Computed values

[HSE06 + SOC] In0.375Al0.375Ga0.25As–GaAs1−xSbx (x = 0.6875) heterointerface on InP(110): CBM of the second layer relative to the first layer = 0.313 eV, VBM of the first layer relative to the second layer = -0.748 eV, calculated Eg(first layer) = 1.128 eV, calculated Eg(second layer) = 0.693 eV
[HSE06 + SOC] InAs/InP on InAs0.5625P0.4375(110): CBM of the second layer relative to the first layer = 0.318 eV, VBM of the first layer relative to the second layer = 0.426 eV, calculated Eg(first layer) = 0.354 eV, calculated Eg(second layer) = 1.098 eV; vs observed: the interface of InP with InAs: conduction band offset = 0.5 eV (InP's edge is the higher)
[HSE06 + SOC] GaAs–Al0.8125Ga0.1875As0.5P0.5 heterointerface on GaAs(001): CBM of the second layer relative to the first layer = -0.037 eV, VBM of the first layer relative to the second layer = 0.640 eV, calculated Eg(first layer) = 1.304 eV, calculated Eg(second layer) = 1.907 eV
[HSE06 + SOC] Zn0.3125Cd0.5Mg0.1875Se/Zn0.125Mg0.875S0.125Se0.875 on InP(001): CBM of the second layer relative to the first layer = 0.732 eV, VBM of the first layer relative to the second layer = 0.651 eV, calculated Eg(first layer) = 1.951 eV, calculated Eg(second layer) = 3.334 eV
[HSE06 + SOC] In0.1875Al0.4375Ga0.375P/In0.125Ga0.875P on GaP(001): CBM of the second layer relative to the first layer = 0.253 eV, VBM of the first layer relative to the second layer = -0.226 eV, calculated Eg(first layer) = 2.079 eV, calculated Eg(second layer) = 2.106 eV
[HSE06 + SOC] GaAs–AlxGa1−xP (x = 0.9375) heterointerface on GaAs(001): CBM of the second layer relative to the first layer = -0.305 eV, VBM of the first layer relative to the second layer = 0.871 eV, calculated Eg(first layer) = 1.304 eV, calculated Eg(second layer) = 1.870 eV
[HSE06 + SOC] Ge–AlAs0.25P0.4375Sb0.3125 heterointerface on Ge(110) (remark: this method failed a lab check: barrier for electrons): CBM of the second layer relative to the first layer = -0.165 eV
[a dielectric-dependent hybrid + SOC] KxNa1−xTaO3 (x = 0.5)–AgTaO3 heterointerface on K0.5Na0.5TaO3(001) (remark: this method failed a lab check: barrier for electrons): CBM of the second layer relative to the first layer = 0.104 eV
[HSE06 + SOC] InxGa1−xAs (x = 0.75)–In0.125Al0.875As0.5625Sb0.4375 heterointerface on Al0.5Ga0.5Sb(001): CBM of the second layer relative to the first layer = 1.088 eV, VBM of the first layer relative to the second layer = 0.052 eV, calculated Eg(first layer) = 0.139 eV, calculated Eg(second layer) = 1.279 eV
[HSE06 + SOC] In0.125Al0.125Ga0.75As–AlAs heterointerface on GaAs(001): CBM of the second layer relative to the first layer = 0.131 eV, VBM of the first layer relative to the second layer = 0.561 eV, calculated Eg(first layer) = 1.280 eV, calculated Eg(second layer) = 1.971 eV
[HSE06 + SOC] Hg0.1875Zn0.8125S0.375Te0.625/InP on InP(110) (remark: this method failed a lab check: barrier for electrons): CBM of the second layer relative to the first layer = -0.226 eV
[HSE06 + SOC] HgxZn1−xS (x = 0.3125)–Si1−xGex (x = 0.96875) heterointerface on Al0.9375Ga0.0625As(110) (remark: this method failed a lab check: barrier for electrons): CBM of the second layer relative to the first layer = 0.404 eV
[HSE06 + SOC] GaSb–InxAl1−xSb (x = 0.375) heterointerface on GaSb(110): CBM of the second layer relative to the first layer = 0.227 eV, VBM of the first layer relative to the second layer = 0.092 eV, calculated Eg(first layer) = 0.593 eV, calculated Eg(second layer) = 0.912 eV
[HSE06 + SOC] InxAl1−xP (x = 0.1875)–AlxGa1−xAs (x = 0.875) heterointerface on GaAs(001): CBM of the second layer relative to the first layer = 0.310 eV, VBM of the first layer relative to the second layer = -0.384 eV, calculated Eg(first layer) = 2.039 eV, calculated Eg(second layer) = 1.965 eV
[a dielectric-dependent hybrid + SOC] BaZrO3–SrZrxHf1−xO3 (x = 0.75) heterointerface on BaZrO3(001) (remark: this method failed a lab check: barrier for electrons): CBM of the second layer relative to the first layer = 0.488 eV
[HSE06 + SOC] InAs/In0.8125Al0.125Ga0.0625As0.875Sb0.125 on InAs(001): CBM of the second layer relative to the first layer = 0.157 eV, VBM of the first layer relative to the second layer = -0.086 eV, calculated Eg(first layer) = 0.300 eV, calculated Eg(second layer) = 0.370 eV